| formula | case | theory | remark | log10 of the upper limit to the high-pressure-limit rate constant (s⁻¹) at 200 °C | log10 of the upper limit to the high-pressure-limit rate constant (s⁻¹) at 300 °C | log10 of the upper limit to the high-pressure-limit rate constant (s⁻¹) at 400 °C |
|---|---|---|---|---|---|---|
| the gas-phase reaction ZnCl(Me-amd) → ZnCl + Me-amd | Me-amd: N,N'-dimethylacetamidinato | a collision-limit estimate on r²SCAN-D4//PBE0-D3(BJ) | not checked against measurements | -18.9 | -12.4 | -7.8 |
| the gas-phase reaction NbF4I → NbF4 + I | - | a collision-limit estimate on r²SCAN-D4//PBE0-D3(BJ) | not checked against measurements | -8.5 | -4.1 | -1.0 |
| gas-phase reaction Fe(CO)4 → Fe(CO)3 + CO | - | a collision-limit estimate on CCSD(T)//PBE0-D3(BJ) | not checked against measurements; a ground state's spin is unsure; a large T1 diagnostic | 0.8 | 3.8 | 5.9 |
| gas-phase reaction IrCp(CO)(thf) → IrCp(CO) + THF | thf: tetrahydrofuran | a collision-limit estimate on CCSD(T)//PBE0-D3(BJ) | not checked against measurements; a ground state's spin is unsure | 6.4 | 8.7 | 10.3 |
| gas-phase reaction SiMe3(OH) → SiMe2(OH) + Me | - | a collision-limit estimate on CCSD(T)//PBE0-D3(BJ) | not checked against measurements | -24.1 | -16.7 | -11.4 |
| the gas-phase reaction SiF → Si + F | - | a collision-limit estimate on ωB97M(2)//PBE0-D3(BJ) | not checked against measurements | -49.0 | -37.8 | -29.9 |
| gas-phase reaction VOBr3 → VOBr2 + Br | - | a collision-limit estimate on PBE0-D3(BJ) | not checked against measurements | -10.2 | -5.4 | -2.0 |
| gas-phase reaction HfCl3I → HfCl3 + I | - | a collision-limit estimate on PBE0-D3(BJ) | not checked against measurements | -22.1 | -15.3 | -10.6 |